{"formula": "KPaO3", "sg": "#167", "case": "(01-12)-oriented surface", "xc": "DFT-r2SCAN", "surface energy γ [J/m²]": 0.91}